Crystal, Case, Functional, Remark, Wave number (harmonic) [cm^-1]
α-cristobalite SiO₂(101) slab bearing 4.9 single silanols (≡Si-OH) per square nanometer of surface, "loss peak (mostly the O-H stretch of hydrogen-bonded OH bonded to Ta) in the infrared difference spectrum (after less before, reacting groups only, field normal to the surface, 20 cm-1 line width) of the step Ta-O-H* + HfCl4 → Ta-O-HfCl3* + HCl (earlier: TaCl5 binds at O-H and loses Cl as HCl, then H2O replaces the grafted group's Cl with OH, releasing HCl (four times)), slab model with a cell area of 1.6 nm²", r2SCAN+rVV10, such values missed their lab check in r2SCAN+rVV10; the product may have lower forms, 3464